Computed values

Ge-I, substitutional strontium / r²SCAN with HSE06 band edges (remark: an unsure finite-size correction; not converged with the cell's size; a charge may not be stable; unreliable, as a larger cell changes the relaxation energy greatly; this method missed its lab check on levels) / average phonon energy ⟨ħω⟩ for hole trapping at a defect of charge -2: 13 meV
zinc blende Ge$_{0.5}$Si$_{0.5}$, substitutional cobalt impurity at the silicon site / HSE06 (remark: unreliable, as a larger cell changes the relaxation energy greatly; this method missed its lab check on levels) / mean phonon energy of the q → q − 1 electron-capture transition with q = 0: 32 meV
2H-WSe$_2$, substitutional lanthanum impurity at the tungsten site / HSE06 (remark: the carriers may be the host's own; not converged with the cell's size; unreliable, as a larger cell changes the relaxation energy greatly; not checked against measurements) / mean phonon energy of the q → q − 1 electron-capture transition with q = 0: 19 meV
diamond cubic Si in Fd-3m, Gd on Si's site / DD-RSH-CAM (remark: not converged with the cell's size; a charge may not be stable; unreliable, as a larger cell changes the relaxation energy greatly; this method missed its lab check on levels) / average phonon energy ⟨ħω⟩ for hole trapping at a defect of charge -1: 24 meV
wurtzite CdSe, substitutional arsenic impurity at the selenium site / HSE06 (remark: unreliable, as a larger cell changes the relaxation energy greatly; not checked against measurements) / mean phonon energy of the q → q − 1 electron-capture transition with q = 0: 19 meV
zinc blende GaAs in F$\bar{4}$3m, manganese interstitial / r²SCAN with HSE06 band edges (remark: a lower state may be missing; unreliable, as a larger cell changes the relaxation energy greatly) / average phonon energy ⟨ħω⟩ for hole trapping at a defect of charge +1: 22 meV